First-principles data

Task: estimate the PET-MAD-S 1.6 (machine-learned potential) result for tetragonal InAlN2 (space group P-4m2, #115).
Answer: elastic constant C44 126.1 GPa, Poisson's ratio (Hill average) 0.279, Vickers hardness (empirical estimate) 13.57 GPa, longitudinal speed of sound in a polycrystal 7.291 km/s, transverse speed of sound in a polycrystal 4.036 km/s and elastic Debye temperature 572.7 K